DFT results

[rev-vdW-DF2//r2SCAN+rVV10] OH-terminated α-cristobalite SiO2(101) with 4.9 OH nm⁻² as single silanols, reaction O-WF5* + Me2NNH2 → O-WF4(NHNMe2)* + HF (co-reactant's ligand exchange; following O-H* + WF6 → O-WF5* + HF; the grafted W is bonded to one O of the surface), lateral cell size 1.63 nm² (remark: r2SCAN+rVV10 missed its lab check on barriers): intrinsic activation energy (adsorbed state to transition state) = 1.07 eV, ΔE‡ relative to separated reactants = -0.05 eV, transition-state energy relative to the adsorbed products = 0.66 eV
[r2SCAN molecular dynamics] monoclinic HfO2(-111) with a hydroxylated surface of 2.3 μ1-OH and 2.3 bridging OH per nm², onto which 0.8 HCl per nm² were added, recoil ejection of HfCl from the surface, 14.87 eV center-of-mass recoil of HfCl along the outward normal, with its Hf atom 2.41 Å below the highest atom and 6 Hf-O bonds to the substrate, cell area 1.31 nm², T = 0 K, one trajectory (remark: may be off, as the trajectory didn't conserve energy well): PE gain (t = 176.8 fs) = 10.86 eV, PE gain (t = 229.3 fs) = 11.63 eV, PE gain (t = 289.3 fs) = 11.48 eV, PE gain (t = 361.3 fs) = 11.45 eV